| formula | case | functional | remark | solute binding energy relative to a substitutional site in bulk RhAl, negative if bound [eV] |
|---|---|---|---|---|
| zinc atom replacing aluminum at the Σ3 [1$\bar{1}$0](111) symmetric tilt grain boundary in RhAl of CsCl type | substituting on the most compressed Al site, one solute atom per 0.61 nm² | r²SCAN | not checked against measurements | 0.11 |